Q: What does DFT-HSE06 give for a two-dimensional crystal of WSeTe (in-plane uniaxial ε = -1%, ⊥ shortest lattice translation)?
A: The CBM depth below vacuum is 3.20 eV.

Task: estimate the HSE06@PBE result for a two-dimensional crystal of BP.
Answer: CBM depth below vacuum 3.99 eV

Task: estimate the DFT-PBE result for a two-dimensional crystal of WMoSe₃Te (uniaxial strain εxx = +1.5%, x ∥ shortest lattice vector) (remark: doubtful).
Answer: CBM depth below vacuum 4.02 eV

Task: estimate the DFT-r2SCAN result for a two-dimensional crystal of HfS₂.
Answer: CBM depth below vacuum 5.03 eV